First-principles data

GaN–amorphous Tm₀.₇Sc₀.₃O₁.₅ interface | r²SCAN (remark: a learned potential made the glass) | density ρ of the insulating film 7.638 g/cm^3 | optical permittivity of the dielectric 3.918
Gd in contact with BeTe(110) | r²SCAN | specific interfacial energy -1.37 J/m2
Ti(0001)/4H-SiC(0001) contact with P substituted for Si at the interface, 3.05×10¹⁴ per cm² | HSE06 (remark: the cell has a built-in field; a lone dopant may differ; an idealized interface; the same calculation in r2SCAN failed its lab check on Si and Ge) | electron Schottky barrier height 0.66 eV | p-type Schottky barrier height 2.48 eV
HfGa₂ in contact with AlN(0001̄) | r²SCAN | specific interfacial energy 1.99 J/m2
Ti(0001) contact to ML PtTe₂ | r2SCAN+rVV10 with HSE06 band edges (remark: this method failed a lab check: a barrier's change between two contacts, against spectra) | Φ_Bn 1.04 eV | Φ_Bp -0.389 eV
Ta(110)/Ga₂AsP(100) [zincblende (110)] contact | r2SCAN+rVV10 with HSE06 band edges (remark: this method failed a lab check: a barrier's change between two metals on one substrate) | Φ_Bn 0.98 eV | Φ_Bp 0.78 eV
Cu₃Ru/amorphous ZrO₂ gate stack | r2SCAN with HSE06 band edges (remark: a learned potential made the glass; doubtful) | Φ_Bp 3.815 eV
hexagonal C(0001)/YB₂(101̄1) interface | r2SCAN+rVV10 | separation work 0.63 J/m2 | d_min (film–substrate) 1.78 Å | Φ(C) − Φ(YB₂) 0.73 eV
GaSb/Al₀.₂₅In₀.₇₅As interface, strained to GaSb (001) | HSE06 with spin–orbit coupling | conduction band offset ΔE_c (positive if lower in GaSb) -0.573 eV | valence band offset ΔE_v (positive if lower in Al0.25In0.75As) 0.615 eV | calculated E_g(GaSb) 0.589 eV | calculated E_g(Al0.25In0.75As) 0.631 eV
crystalline Pt/amorphous Al₂O₃ gate stack, interfacial oxygen 7 nm⁻² | r²SCAN (remark: a learned potential made the glass; this method failed its lab check) | metal gate effective work function 6.885 eV
ScGe in contact with Ge(110) | r²SCAN | specific interfacial energy 0.75 J/m2
I41/amd YSi2(001) on Pnma GaO2H(100) | r2SCAN+rVV10 | d_min (film–substrate) 2.38 Å | interface dipole potential 0.81 eV